hybrid DFT (HSE06) gives Ba9Y2Si6O24 [R-3] a theoretical energy band gap of 6.3 eV.
hybrid DFT (HSE06) predicts that the sodium barium arsenide NaBaAs [P-62m] has a theoretical energy band gap of 1.4 eV.
hybrid DFT (HSE06) gives LiBaBO3 [P2_1/c] a theoretical energy band gap of 6.2 eV.
GW (G0W0 from r2SCAN) gives Tl2HgSiTe4 [I-42m] a theoretical energy band gap of 1.1 eV.